Simulation summary

Calculations on CdI2-type HfSe2 (-0.5% uniaxial strain parallel to [0001]) with r2SCAN+D3(BJ) yield an energy relative to the unstrained cell of 0.103 meV/atom and a uniaxial stress, positive in tension of -0.190 GPa. Calculations on InAl2N3 (Imm2) ((010) in-plane biaxial strain of +0.5%) with GGA-PBEsol yield an energy relative to the unstrained cell of 0.593 meV/atom and a mean in-plane stress, positive in tension of 1.813 GPa. With PBEsol+D3, we obtain for cubic perovskite CsCdCl3 ((001) in-plane biaxial strain of +1.5%) an energy relative to the unstrained cell of 2.396 meV/atom and a mean in-plane stress, positive in tension of 1.068 GPa. Calculations on In2Si2S3O3 (P1) (-1% uniaxial strain parallel to [001]) with r2SCAN meta-GGA yield an energy relative to the unstrained cell of 0.512 meV/atom and a uniaxial stress, positive in tension of -0.959 GPa. Calculations on AlN (Fm-3m) (-3.6% equibiaxial strain in (001), other strain components zero) with GGA-PBEsol yield an energy relative to the unstrained cell of 47.26 meV/atom and a mean in-plane stress, positive in tension of -28.08 GPa. With PET-MAD-S 1.6 (machine-learned potential), we obtain for ScNi4Au (F-43m) (+3.6% uniaxial strain parallel to [111]) an energy relative to the unstrained cell of 10.43 meV/atom and a uniaxial stress, positive in tension of 7.138 GPa. Calculations on Rb2ZrCl2Br4 (C2/m) (+1% uniaxial strain parallel to [010]) with GGA-PBEsol yield an energy relative to the unstrained cell of 0.222 meV/atom and a uniaxial stress, positive in tension of 0.220 GPa. Calculations on KAgSe (P4/nmm) (strained +5.4% in shear between [001] and [110]) with r2SCAN meta-GGA yield an energy relative to the unstrained cell of 2.946 meV/atom and a shear stress of 0.674 GPa. With GFN1-xTB (tight binding), we obtain for AlP (P4_2/mnm) (under uniaxial strain of +3% in the [001] direction, other dimensions fixed) an energy relative to the unstrained cell of 7.381 meV/atom and a uniaxial stress, positive in tension of 3.448 GPa. With MACE-MPA-0 (machine-learned potential), we obtain for Pt2P3N (P2_1) (-1.5% uniaxial strain parallel to [010]) an energy relative to the unstrained cell of 1.969 meV/atom and a uniaxial stress, positive in tension of -2.940 GPa. Calculations on foordite SnNb2O6 (-4.5% equibiaxial strain in (001), other strain components zero) with CHGNet 0.3.0 (machine-learned potential) yield an energy relative to the unstrained cell of 36.07 meV/atom and a mean in-plane stress, positive in tension of -10.52 GPa. Calculations on B3N2P (Imm2) (-1.5% biaxial strain in the (100) plane, other dimensions held) with PET-MAD-S 1.6 (machine-learned potential) yield an energy relative to the unstrained cell of 8.228 meV/atom and a mean in-plane stress, positive in tension of -11.88 GPa. Calculations on Cs2K3NaH4F2 (C2) ((001) in-plane biaxial strain of +1%) with r2SCAN meta-GGA yield an energy relative to the unstrained cell of 0.441 meV/atom and a mean in-plane stress, positive in tension of 0.296 GPa. Calculations on HfGeO4 (Cmmm) (+3% biaxial strain in the (001) plane) with WC yield an energy relative to the unstrained cell of 22.13 meV/atom and a mean in-plane stress, positive in tension of 10.06 GPa. Calculations on GaAlNP (R3m) ((0001) in-plane biaxial strain of +1%) with HSE06 hybrid DFT yield an energy relative to the unstrained cell of 2.127 meV/atom and a mean in-plane stress, positive in tension of 2.253 GPa. With MS-PBEl, we obtain for K2Cd2OSe2 (C2/m) (+3% equibiaxial strain in (010), other strain components zero) an energy relative to the unstrained cell of 7.387 meV/atom and a mean in-plane stress, positive in tension of 1.419 GPa. Calculations on Mg2PbS3 (P-3m1) (+2% biaxial strain in the (0001) plane, other dimensions held) with GGA-PBEsol yield an energy relative to the unstrained cell of 7.408 meV/atom and a mean in-plane stress, positive in tension of 2.921 GPa. Calculations on wurtzite BP (P6_3mc) (+1.5% equibiaxial strain in (10-10), other strain components zero) with GGA-PBEsol yield an energy relative to the unstrained cell of 7.241 meV/atom and a mean in-plane stress, positive in tension of 6.551 GPa. Calculations on YSeI (Pmmn) (-3% equibiaxial strain in (001), other strain components zero) with DFT-LDA yield an energy relative to the unstrained cell of 20.66 meV/atom and a mean in-plane stress, positive in tension of -3.632 GPa. Calculations on Al8P4As3Sb (P3m1) (-0.75% uniaxial strain along [11-20]) with r2SCAN+SOC yield an energy relative to the unstrained cell of 0.487 meV/atom and a uniaxial stress, positive in tension of -0.931 GPa. Calculations on β-V2O5 (P21/m) (+2.4% biaxial strain in the (001) plane) with r2SCAN+D3(BJ) yield an energy relative to the unstrained cell of 9.866 meV/atom and a mean in-plane stress, positive in tension of 5.507 GPa. With r2SCAN meta-GGA, we obtain for Sc2AlGaN4 (C2/m) (+1.2% biaxial strain in the (001) plane) an energy relative to the unstrained cell of 3.353 meV/atom and a mean in-plane stress, positive in tension of 4.282 GPa. Calculations on CsY2TlSe4 (P-6m2) (under uniaxial strain of +1% in the [0001] direction, other dimensions fixed) with GGA-PBEsol yield an energy relative to the unstrained cell of 0.706 meV/atom and a uniaxial stress, positive in tension of 0.764 GPa. With N12, we obtain for CdSnS2 (C2/m) ((001) in-plane biaxial strain of +2.4%) an energy relative to the unstrained cell of 7.308 meV/atom and a mean in-plane stress, positive in tension of 2.340 GPa. With OFR2, we obtain for Ga2AlPAs2 (P3m1) ((0001) in-plane biaxial strain of -0.75%) an energy relative to the unstrained cell of 1.943 meV/atom and a mean in-plane stress, positive in tension of -1.502 GPa. With r2SCAN+D3(BJ), we obtain for CsRbHOCl (P1) (-0.75% biaxial strain in the (001) plane) an energy relative to the unstrained cell of 0.383 meV/atom and a mean in-plane stress, positive in tension of -0.283 GPa. Calculations on Mg2NF (I4_1/amd) ((110) in-plane biaxial strain of +2%) with GGA-PBEsol yield an energy relative to the unstrained cell of 6.132 meV/atom and a mean in-plane stress, positive in tension of 4.696 GPa. With PET-OMat-S (machine-learned potential), we obtain for LaCuO3 (R-3c) (-1.2% uniaxial strain along [0001]) an energy relative to the unstrained cell of 1.020 meV/atom and a uniaxial stress, positive in tension of -2.322 GPa. With CHGNet 0.3.0 (machine-learned potential), we obtain for rock-salt HfN (Fm-3m) (-0.8% uniaxial strain along [111]) an energy relative to the unstrained cell of 0.228 meV/atom and a uniaxial stress, positive in tension of -0.842 GPa. Calculations on CdZn3S3Te (P3m1) (-1.5% uniaxial strain along [1-100]) with Stillinger-Weber (force field) yield an energy relative to the unstrained cell of 2.065 meV/atom and a uniaxial stress, positive in tension of -1.868 GPa. Calculations on ZrGeO4 (I4_1/a) ((001) in-plane biaxial strain of +0.75%) with GGA-PBEsol yield an energy relative to the unstrained cell of 1.674 meV/atom and a mean in-plane stress, positive in tension of 3.407 GPa. With r2SCAN+SOC, we obtain for TaRu5Si4 (P4/mmm) ((110) in-plane biaxial strain of -0.75%) (remark: doubtful) an energy relative to the unstrained cell of 1.758 meV/atom.